Computed values

Crystal & Symmetry & Method & Largest site-resolved magnetic moment [μB] & Volume magnetization μ$_{0M}$ [T] & Energetic preference for ferromagnetism over the lowest-lying alternative ordering [meV per magnetic atom] \\
\hline
Na$_{6}$Fe$_{4}$O$_{9}$ & C2 & r2SCAN meta-GGA & 3.57 & 0.00 & -277 \\